Compound	Symmetry	Case	Method	Remark	Substitution energy [eV]
PbO₂	Pnma	point defect Re(Pb), 1 in every 8 substituted	MS0	doubtful: it includes the strain energy of another functional's geometry	-3.65